Computed values

Compound, Space group, Functional, Density of states within about 0.4 eV of the Fermi energy [states/eV per atom]
monoclinic TaNb₃Se₈, P2/m, GGA-PBEsol, 0.644